Calculations on BaCa8AsP5 in P1 with DFT-r2SCAN yield a B_0 of 42 GPa.
Calculations on PbRb₂Sb₂ in Ibam with DFT-PBEsol yield a ΔH_f of -0.23 eV atom⁻¹.
With DFT-HSE06, we obtain for LaCo2B2 in I4/mmm (-3% biaxial strain in the (001) plane) a volume per atom of 12.5 A^3/atom.
With DFT-PBEsol, we obtain for Ti2LiAl3 in Cmmm a computed band gap of 0.00 eV.
Calculations on Ta2Se5 in C2/c with r2SCAN+D3(BJ)-ATM yield a volume per atom of 24.1 A^3/atom.
With DFT (LDA), we obtain for TiNH in F4̄3m a volume per atom of 8.1 A^3/atom.
Calculations on Cu₂AgRu in Pmm2 with DFT (LDA) yield a ΔH_f of 0.36 eV atom⁻¹.
Calculations on Pb₆S₅Te in C2/m with DFT-HSE06 yield a theoretical density of 7.587 g/cm3, a ⟨d_NN⟩ of 2.954 Å, a unit-cell edge length a of 7.418 Å, a unit-cell edge length b of 12.91 Å, a c lattice constant of 7.431 Å and a lattice angle β of the conventional cell of 109.7 °.